First-principles data

Task: estimate the r2SCAN+rVV10 result for the zircon-type HfSiO4 (100)/hexagonal MoSe2 (0001) interface.
Answer: work of separation 0.39 J/m², shortest distance across 3.03 Å and interface dipole 0.20 eV

Task: estimate the r2SCAN+rVV10 result for Ag (111) in contact with MgCO3 (10−14) (remark: this method failed a lab check: a work of adhesion's change between two substrates).
Answer: work of separation 0.43 J/m², work of adhesion (at most twice the metal's surface energy) 0.43 J/m² and contact angle 131 degrees

Task: estimate the r2SCAN+rVV10 result for the tetragonal PdHg (101)/orthorhombic SrSnO3 (010) interface (remark: this method failed a lab check: work of separation).
Answer: work of separation 1.12 J/m²

Q: What does r2SCAN+rVV10 give for the orthorhombic Ag3Sn (100)/hexagonal LiO (0001) interface (remark: this method failed a lab check: work of separation)?
A: The work of separation is 0.56 J/m².

Task: estimate the r2SCAN+rVV10 result for the rock-salt ErAs (100)/rhombohedral MoS2 (0001) interface (remark: this method failed a lab check: work of separation).
Answer: work of separation 0.43 J/m²

Q: What does r2SCAN+rVV10 give for Fm-3m LaSb(100) on Pm-3m YbPd(110)?
A: The work of separation is 1.40 J/m², the shortest distance across is 2.70 Å and the contact potential is 0.63 eV.

Task: estimate the r2SCAN+rVV10 result for the rhombohedral BaTiF6 (01-12)/rhombohedral AlF3 (01-12) interface.
Answer: work of separation 1.31 J/m², shortest distance across 1.77 Å and interface dipole -2.76 eV

Q: What does r2SCAN+rVV10 give for the antiperovskite Ti3InN (100)/tetragonal Ni2B (110) interface?
A: The work of separation is 4.05 J/m², the shortest distance across is 1.99 Å and the contact potential is -1.10 eV.

Task: estimate the r2SCAN+rVV10 result for P42/mnm TiO2(100) on Fm-3m PbSe(100).
Answer: work of separation 0.32 J/m², shortest distance across 2.93 Å and interface dipole 0.47 eV

Q: What does r2SCAN+rVV10 give for Pnma BiCuS2(001) on P63mc ZnS(10-10) [4H polytype]?
A: The work of separation is 0.60 J/m², the shortest distance across is 2.29 Å and the interface dipole is -0.26 eV.

Q: What does r2SCAN+rVV10 give for the cubic GaAs (110)/tetragonal Ga2AsP (112) [zincblende (110)] interface, coincidence cell 2?
A: The work of separation is 1.81 J/m², the shortest distance across is 2.36 Å and the interface dipole is -0.03 eV.

Q: What does r2SCAN+rVV10 give for the tetragonal HfO2 (001)/cubic SrTe (100) interface?
A: The work of separation is 0.58 J/m², the shortest distance across is 2.52 Å and the interface dipole is 0.62 eV.

Q: What does r2SCAN+rVV10 give for the cubic LaMg (100)/tetragonal ZrSiSe (001) interface?
A: The work of separation is 1.60 J/m², the shortest distance across is 2.93 Å and the contact potential is -2.39 eV.

Task: estimate the r2SCAN+rVV10 result for the cubic LaCd (100)/defect chalcopyrite ZnAl2Te4 (100) interface (remark: this method failed a lab check: work of separation).
Answer: work of separation 1.88 J/m²

Task: estimate the r2SCAN+rVV10 result for the cubic AcH2 (110)/rhombohedral Ni3Se2 (01-12) interface.
Answer: work of separation 2.53 J/m², shortest distance across 1.56 Å and contact potential -3.12 eV

Task: estimate the r2SCAN+rVV10 result for Pm-3m TiIr3(110) on F-43m BAs(110) (remark: this method failed a lab check: work of separation).
Answer: work of separation 4.03 J/m²